Computed values

[DFT-PBEsol] AsCdPd5 (space group P4/mmm), using the Pd5InAs cell parameters: ρ(300 K) = 8.8 μΩ-cm